{"formula": "Ga DB (As_2O back-bonded) near Al2O3/In0.5Ga0.5As(001) with cation termination", "case": "0.5 Å into the In0.5Ga0.5As from interface 2, the lower cation-terminated (001) face of In0.5Ga0.5As against Al2O3, total charge 0, reaction: Ga• + HF → Ga-F + H", "xc": "HSE06", "remark": "one path at one site in one model; not checked against measurements", "reaction energy from separated reactants to separated products [eV]": 0.57}
{"formula": "Ge dangling bond back-bonded to three Si atoms near the SiO2/relaxed Si0.75Ge0.25(001) interface", "case": "0.5 Å into the Si0.75Ge0.25 from interface 2, total charge 0, reaction: Ge• + HCl → Ge-Cl + H", "xc": "r2SCAN", "remark": "one path at one site in one model; not checked against measurements", "reaction energy from separated reactants to separated products [eV]": 1.30}